First-principles data

Within WC, the (010) orthorhombic Ta2O5 surface (Cmmm, #65) (thickness t = 13.1 Å) is found to have an ionization potential of 5.67 eV.